First-principles data

Calculations on LuIr(BO3)2 (R-3, #148) with DFT-r2SCAN yield a formation energy of -2.4 eV per atom.
Calculations on LiNiO2 (Imma) with DFT-r2SCAN yield an average volume per atom of 8 Å^3/atom.
Calculations on molybdenum(III) bromide (P63/mcm, #193) with r2SCAN+U yield a formation energy of -0.9 eV per atom. Experiment gives MoBr3 (phase not stated) a formation enthalpy of -283.7 kJ/mol (298.15 K, equilibrium measurements).
Calculations on Li7ZnB2 (P-6) with DFT-PBE yield an average volume per atom of 15 Å^3/atom.